Simulation summary

| Formula | Case | Functional | Reaction threshold energy from thermochemistry at 0 K [eV] |
|---|---|---|---|
| neutral loss of OH on electron ionization of gas-phase HOCH2CH2OH (giving rearranged CH2CH2OH⁺ + 2e⁻) | parent molecule: ethylene glycol | PBE0-D3(BJ)//ωB97X-D3(BJ) | 10.33 |